First-principles data

La2Ti4O11 (lanthanum titanium oxide) [R3c]; HSE06, on the structure from r²SCAN, of the electrons alone, at long wavelengths; HSE06 birefringence: 0.079; refractive index n (HSE06): 2.315
Sr3BaCs4Sb3AsO12 [P3]; DFT (r2SCAN); phononic thermal conductivity κph parallel to the crystallographic a axis at 300 K from the BTE at the r2SCAN level: 1.41 W/mK; r2SCAN lattice thermal conductivity κL in the b direction at 300 K from the phonon Boltzmann equation: 1.41 W/mK; c-axis κ_lat at 300 K from first-principles Boltzmann transport (r²SCAN): 0.52 W/mK; phonon mean free path at which the normalized cumulative κL reaches 0.5 (BTE with r2SCAN, T = 300 K): 21.3 nm; r2SCAN-BTE orientationally averaged lattice thermal conductivity at 300 K in the isotopically pure limit: 1.12 W/mK; 4ph scattering rate Γ_4ph normalised by the total rate for heat-carrying modes at 300 K (BTE with r2SCAN force constants): 9.8 %
CaLaSn6 intermetallic [Fm-3m]; DFT (r2SCAN); mean atomic volume: 27.3 Å^3/atom
CaTi3In2 intermetallic [P4/mmm]; DFT (r2SCAN); ΔEf: -0.26 eV per atom
TaW intermetallic [Cmmm]; DFT (r2SCAN); mean atomic volume: 16.8 Å^3/atom
LiGe2Br5 [Imm2]; r²SCAN+rVV10; ΔEf: -0.84 eV per atom
Hf3Te2 (hafnium telluride) [I4/mmm]; DFT (r2SCAN); median-to-maximum ratio of the plasma frequencies along the three principal axes: 1; solar absorptivity of a planar surface: 60 %; localized surface plasmon resonance quality factor −ε1/ε2 at 1064 nm: 0.00; reflectivity at 1064 nm: 39 %; difference in reflectivity between polarization directions at a wavelength of 1064 nm: 3 points
CdSrOS [P63mc]; DFT (r2SCAN); mean atomic volume: 21.6 Å^3/atom